First-principles data

triclinic Li2Rb2SiO4 [#2] by r2SCAN -> electron effective mass m_n* (density of states) 0.47 m₀, effective density of states for electrons at T = 300 K 8e+18 cm⁻³, ΔE to next CB 1.85 eV, effective hole mass 5.9 m₀, DOS effective mass m*_DOS (holes) 9.2 m₀, effective density of states at the valence band edge at 300 K 7e+20 cm⁻³
orthorhombic barium cerium cadmium sulfide Ba2CeCdS5 [#36] by r2SCAN+rVV10 -> electron effective mass m_n* (density of states) 34 m₀, effective density of states for electrons at T = 300 K 5e+21 cm⁻³, ΔE to next CB 0.00 eV, effective hole mass 2.2 m₀, DOS effective mass m*_DOS (holes) 3.1 m₀, effective density of states at the valence band edge at 300 K 1.3e+20 cm⁻³
BaCoRuO6 [P312] by r2SCAN+U -> electron effective mass m_n* (density of states) 3.1 m₀, effective density of states for electrons at T = 300 K 1.4e+20 cm⁻³, E(next same-spin CB) − E(lowest CB) 0.00 eV, effective hole mass 2.2 m₀, DOS effective mass m*_DOS (holes) 3.3 m₀, effective density of states at the valence band edge at 300 K 1.5e+20 cm⁻³
monoclinic manganese scandium chromium oxide MnSc2CrO6 [#14] by r2SCAN+U -> electron effective mass m_n* (density of states) 4.3 m₀, effective density of states for electrons at T = 300 K 2.2e+20 cm⁻³, E(next same-spin CB) − E(lowest CB) 1.37 eV, effective hole mass 4.1 m₀, DOS effective mass m*_DOS (holes) 4.8 m₀, effective density of states at the valence band edge at 300 K 2.6e+20 cm⁻³
rhombohedral ordered Cs0.5K0.375Na0.125Cl [#166] by r2SCAN+rVV10 -> electron effective mass m_n* (density of states) 0.44 m₀, effective density of states for electrons at T = 300 K 7.3e+18 cm⁻³, ΔE to next CB 0.36 eV, effective hole mass 6.2 m₀, DOS effective mass m*_DOS (holes) 6.3 m₀, effective density of states at the valence band edge at 300 K 4e+20 cm⁻³
triclinic C13H18BrNO2S [#2] by r2SCAN+rVV10 -> electron effective mass m_n* (density of states) 4.5 m₀, effective density of states for electrons at T = 300 K 2.4e+20 cm⁻³, ΔE to next CB 0.05 eV, effective hole mass 18 m₀, DOS effective mass m*_DOS (holes) 9.4 m₀, effective density of states at the valence band edge at 300 K 7.3e+20 cm⁻³
tetragonal CrRbF3 perovskite by r2SCAN+U -> electron effective mass m_n* (density of states) 5.4 m₀, effective density of states for electrons at T = 300 K 3.2e+20 cm⁻³, E(next same-spin CB) − E(lowest CB) 0.02 eV, effective hole mass 6.6 m₀, DOS effective mass m*_DOS (holes) 14 m₀, effective density of states at the valence band edge at 300 K 1.3e+21 cm⁻³
triclinic C5H10N7NaO2 [#2] by r2SCAN+rVV10 -> electron effective mass m_n* (density of states) 12 m₀, effective density of states for electrons at T = 300 K 9.9e+20 cm⁻³, ΔE to next CB 0.03 eV, effective hole mass 6.4 m₀, DOS effective mass m*_DOS (holes) 7.1 m₀, effective density of states at the valence band edge at 300 K 4.8e+20 cm⁻³
orthorhombic AgTl2BrCl3 [#38] by r2SCAN+rVV10 -> electron effective mass m_n* (density of states) 8.3 m₀, effective density of states for electrons at T = 300 K 6e+20 cm⁻³, E(next same-spin CB) − E(lowest CB) 2.80 eV, effective hole mass 0.53 m₀, DOS effective mass m*_DOS (holes) 0.51 m₀, effective density of states at the valence band edge at 300 K 9.2e+18 cm⁻³
rhombohedral thallium beryllium neptunium chloride TlBe2NpCl8 [#148] by r2SCAN+rVV10 -> electron effective mass m_n* (density of states) 21 m₀, effective density of states for electrons at T = 300 K 2.4e+21 cm⁻³, E(next same-spin CB) − E(lowest CB) 0.12 eV, energy separation to the opposite-spin conduction band minimum 0.80 eV, DOS effective mass m*_DOS (holes) 12 m₀, effective density of states at the valence band edge at 300 K 9.9e+20 cm⁻³
C16H12Cl2OS [P21] by r2SCAN+rVV10 -> electron effective mass m_n* (density of states) 12 m₀, effective density of states for electrons at T = 300 K 1e+21 cm⁻³, ΔE to next CB 0.00 eV, effective hole mass 2.9 m₀, DOS effective mass m*_DOS (holes) 3.2 m₀, effective density of states at the valence band edge at 300 K 1.4e+20 cm⁻³
cubic copper indium chromium sulfide CuInCr4S8 [#216] by r2SCAN -> electron effective mass m_n* (density of states) 1.1 m₀, effective density of states for electrons at T = 300 K 2.9e+19 cm⁻³, E(next same-spin CB) − E(lowest CB) 0.20 eV, effective hole mass 2.8 m₀, DOS effective mass m*_DOS (holes) 5.8 m₀, effective density of states at the valence band edge at 300 K 3.5e+20 cm⁻³
MgZnTi2O6 [R3] by r2SCAN -> electron effective mass m_n* (density of states) 14 m₀, effective density of states for electrons at T = 300 K 1.3e+21 cm⁻³, ΔE to next CB 0.07 eV, effective hole mass 2.9 m₀, DOS effective mass m*_DOS (holes) 6.7 m₀, effective density of states at the valence band edge at 300 K 4.3e+20 cm⁻³
Fr3EuF6 [R-3m] by r2SCAN -> electron effective mass m_n* (density of states) 17 m₀, effective density of states for electrons at T = 300 K 1.7e+21 cm⁻³, E(next same-spin CB) − E(lowest CB) 3.19 eV, energy separation to the opposite-spin conduction band minimum 3.27 eV, DOS effective mass m*_DOS (holes) 26 m₀, effective density of states at the valence band edge at 300 K 3.3e+21 cm⁻³
rhombohedral ordered K0.8Na0.2I [#166] by r2SCAN+rVV10 -> electron effective mass m_n* (density of states) 0.33 m₀, effective density of states for electrons at T = 300 K 4.7e+18 cm⁻³, ΔE to next CB 0.49 eV, effective hole mass 4.5 m₀, DOS effective mass m*_DOS (holes) 5.0 m₀, effective density of states at the valence band edge at 300 K 2.8e+20 cm⁻³
monoclinic cesium bismuth magnesium telluride CsBiMgTe3 [#11] by r2SCAN+rVV10 -> electron effective mass m_n* (density of states) 0.62 m₀, effective density of states for electrons at T = 300 K 1.2e+19 cm⁻³, ΔE to next CB 0.35 eV, effective hole mass 0.74 m₀, DOS effective mass m*_DOS (holes) 2.1 m₀, effective density of states at the valence band edge at 300 K 7.7e+19 cm⁻³
tetragonal thallium bismuth fluoride TlBi4F13 [#82] by r2SCAN -> electron effective mass m_n* (density of states) 8.3 m₀, effective density of states for electrons at T = 300 K 6e+20 cm⁻³, ΔE to next CB 0.16 eV, effective hole mass 23 m₀, DOS effective mass m*_DOS (holes) 15 m₀, effective density of states at the valence band edge at 300 K 1.4e+21 cm⁻³
orthorhombic strontium actinium silver sulfide SrAcAgS3 [#63] by r2SCAN+rVV10 -> electron effective mass m_n* (density of states) 0.94 m₀, effective density of states for electrons at T = 300 K 2.3e+19 cm⁻³, ΔE to next CB 0.23 eV, effective hole mass 1.8 m₀, DOS effective mass m*_DOS (holes) 2.4 m₀, effective density of states at the valence band edge at 300 K 9.3e+19 cm⁻³
Ca2BeP2 [Cmc21] by r2SCAN -> electron effective mass m_n* (density of states) 1.4 m₀, effective density of states for electrons at T = 300 K 4.4e+19 cm⁻³, ΔE to next CB 1.17 eV, effective hole mass 0.39 m₀, DOS effective mass m*_DOS (holes) 0.52 m₀, effective density of states at the valence band edge at 300 K 9.5e+18 cm⁻³
triclinic C22H24N2O8 [#2] by r2SCAN+rVV10 -> electron effective mass m_n* (density of states) 7.3 m₀, effective density of states for electrons at T = 300 K 5e+20 cm⁻³, ΔE to next CB 1.89 eV, effective hole mass 6.4 m₀, DOS effective mass m*_DOS (holes) 5.9 m₀, effective density of states at the valence band edge at 300 K 3.6e+20 cm⁻³
tetragonal francium palladium fluoride Fr2PdF4 [#123] by r2SCAN -> electron effective mass m_n* (density of states) 4.8 m₀, effective density of states for electrons at T = 300 K 2.6e+20 cm⁻³, ΔE to next CB 2.96 eV, effective hole mass 3.1 m₀, DOS effective mass m*_DOS (holes) 10 m₀, effective density of states at the valence band edge at 300 K 8.4e+20 cm⁻³
triclinic calcium chromium tungsten oxide Ca2CrWO6 [#2] by r2SCAN+U -> electron effective mass m_n* (density of states) 1.2 m₀, effective density of states for electrons at T = 300 K 3.1e+19 cm⁻³, E(next same-spin CB) − E(lowest CB) 0.32 eV, energy separation to the opposite-spin conduction band minimum 0.32 eV, effective hole mass 3.4 m₀, DOS effective mass m*_DOS (holes) 5.5 m₀
orthorhombic BeGeN2 [#33] by r2SCAN -> electron effective mass m_n* (density of states) 0.36 m₀, effective density of states for electrons at T = 300 K 5.5e+18 cm⁻³, ΔE to next CB 1.36 eV, effective hole mass 1.3 m₀, DOS effective mass m*_DOS (holes) 1.5 m₀, effective density of states at the valence band edge at 300 K 4.8e+19 cm⁻³
LiIO4 [P21/c] by r2SCAN -> electron effective mass m_n* (density of states) 0.71 m₀, effective density of states for electrons at T = 300 K 1.5e+19 cm⁻³, ΔE to next CB 0.79 eV, effective hole mass 6.5 m₀, DOS effective mass m*_DOS (holes) 6.6 m₀, effective density of states at the valence band edge at 300 K 4.3e+20 cm⁻³
hexagonal GdScO3 (gadolinium scandium oxide) [#194] by r2SCAN -> electron effective mass m_n* (density of states) 4.2 m₀, effective density of states for electrons at T = 300 K 2.1e+20 cm⁻³, E(next same-spin CB) − E(lowest CB) 0.00 eV, effective hole mass 2.1 m₀, DOS effective mass m*_DOS (holes) 3.4 m₀, effective density of states at the valence band edge at 300 K 1.6e+20 cm⁻³
Ti2CoRhAs2 [Pm] by r2SCAN -> electron effective mass m_n* (density of states) 3.8 m₀, effective density of states for electrons at T = 300 K 1.9e+20 cm⁻³, ΔE to next CB 0.11 eV, effective hole mass 1.2 m₀, DOS effective mass m*_DOS (holes) 1.7 m₀, effective density of states at the valence band edge at 300 K 5.5e+19 cm⁻³
trigonal Ba3P2S8 (barium tetrathiophosphate) [#164] by r2SCAN+rVV10 -> electron effective mass m_n* (density of states) 0.50 m₀, effective density of states for electrons at T = 300 K 8.9e+18 cm⁻³, ΔE to next CB 0.43 eV, effective hole mass 0.79 m₀, DOS effective mass m*_DOS (holes) 1.6 m₀, effective density of states at the valence band edge at 300 K 5.2e+19 cm⁻³
trigonal SnAlAsO6 [#163] by r2SCAN -> electron effective mass m_n* (density of states) 0.29 m₀, effective density of states for electrons at T = 300 K 3.9e+18 cm⁻³, ΔE to next CB 2.42 eV, effective hole mass 3.5 m₀, DOS effective mass m*_DOS (holes) 14 m₀, effective density of states at the valence band edge at 300 K 1.3e+21 cm⁻³
monoclinic potassium indium plutonium sulfide K3InPu2S6 [#12] by r2SCAN+rVV10 -> electron effective mass m_n* (density of states) 14 m₀, effective density of states for electrons at T = 300 K 1.3e+21 cm⁻³, E(next same-spin CB) − E(lowest CB) 0.00 eV, DOS effective mass m*_DOS (holes) 24 m₀, effective density of states at the valence band edge at 300 K 2.9e+21 cm⁻³, energy separation to the next valence band of the same spin 0.00 eV
RbSc5S8 [C2/m] by r2SCAN -> electron effective mass m_n* (density of states) 2.9 m₀, effective density of states for electrons at T = 300 K 1.3e+20 cm⁻³, ΔE to next CB 0.25 eV, effective hole mass 0.78 m₀, DOS effective mass m*_DOS (holes) 1.5 m₀, effective density of states at the valence band edge at 300 K 4.7e+19 cm⁻³
triclinic InAsSe3S [#1] by r2SCAN+rVV10 -> electron effective mass m_n* (density of states) 0.71 m₀, effective density of states for electrons at T = 300 K 1.5e+19 cm⁻³, ΔE to next CB 1.40 eV, effective hole mass 0.84 m₀, DOS effective mass m*_DOS (holes) 1.4 m₀, effective density of states at the valence band edge at 300 K 4.1e+19 cm⁻³
triclinic C4H12F6N10Si [#2] by r2SCAN+rVV10 -> electron effective mass m_n* (density of states) 3.6 m₀, effective density of states for electrons at T = 300 K 1.7e+20 cm⁻³, ΔE to next CB 0.35 eV, effective hole mass 4.3 m₀, DOS effective mass m*_DOS (holes) 4.9 m₀, effective density of states at the valence band edge at 300 K 2.8e+20 cm⁻³